We ran r²SCAN on Si: the Si(001) surface with 1 B, 1 C, 1 Si and 1 H added, structure c951d0 and found that its energy relative to the starting structure is -2.07 eV. When HfO2: monoclinic HfO2 with 2 Ta added, and 2 Hf and 1 O removed, in charge state +2, structure a852cc is calculated with r²SCAN, the energy relative to the starting structure is -0.58 eV.